First-principles data

grain boundary self-diffusion along the (101̄2)[12̄10] symmetric tilt boundary in hcp Ru
functional: GGA-PBEsol
remark: the same calculation in r2SCAN missed its lab check; may depend on the cell's width
migration barrier of the Ru self-interstitial (along [10-1-1]): 1.34 eV